compound & space group & case & functional & result \\
\hline
Al$_2$BaBi$_2$O$_7$ & R32 & - & HSE06 & volume 18 Å³ per atom \\
ordered Ga$_{0.625}$Al$_{0.375}$Te$_{0.375}$Se$_{0.625}$ & P3m1 & +2.4% shear deformation between [11-20] and [1-100] & MACE-MPA-0+D3(BJ) (machine-learned potential) & energy relative to the unstrained cell 1.210 meV/atom; shear stress 0.606 GPa \\